Calculated properties

- Nd-substituted polar orthorhombic Hf0.5Zr0.5O2 with Nd on 12.5% of cation sites and 3.12% of the O sites vacant to compensate it, cell and ions relaxed to zero stress, single Hf14Zr14Nd4O62 SQS cell: HSE06 on r2SCAN+rVV10 geometries (remark: not checked against measurements; 4f levels left out) calculated band-gap energy (counting any defect levels) 5.23 eV
- 3-layer stack of GaSe in AbbA CaaC AbbA stacking, sites labeled bottom to top, uppercase for anions and lowercase for cations: HSE06 on r2SCAN+rVV10 geometries (remark: not checked against measurements) calculated band-gap energy 2.24 eV